{"formula": "Bi2SeS2", "sg": "Pnma", "case": "(100) surface, slab: large", "xc": "the study of adsorption in HSE06+D4 (starting from r²SCAN+rVV10's structures)", "adsorption energy of CO by HSE06+D4 [eV]": -0.11}